Simulation summary

Formula & Case & Functional & Remark & Shortest bond length B-H [Å] & Longest bond length B-H [Å] & Bond length B-La (to the surface) [Å] & Height above the adsorbate-free surface's top heavy atom [Å] \\
\hline
bare (0001)-oriented slab of hexagonal La$_2$O$_3$ & B atom (in B2H6; bonded to 4 H, and to La of the surface) of reacted B2H6 (rearranged), adsorbed at a surface density of 0.83 × 10¹⁴ per cm² & r²SCAN+rVV10 & other products may be lower & 1.20 & 1.30 & 3.10 & 2.3 \\